Calculated properties

We ran r2SCAN meta-GGA on Rh2HfSi in Cmcm, No. 63 and found that its minimum Rh–Si interatomic distance is 2.42 Å and its minimum Hf–Si interatomic distance is 2.78 Å. When Rb2Mo3O10 in C2/c is calculated with r2SCAN meta-GGA, the minimum Mo–O interatomic distance is 1.71 Å and the minimum Rb–O interatomic distance is 2.90 Å.